Q: What does HSE give for oxygen vacancy near the a-Al<sub>2</sub>O<sub>3</sub>/a-InGaZnO<sub>4</sub> interface (1.4 Å into the a-Al<sub>2</sub>O<sub>3</sub> from interface 2) (remark: one site in one model; a metastable level; this method missed its lab check)?
A: The transition level above valence band of amorphous InGaZnO4 (+1/0) is 2.61 eV.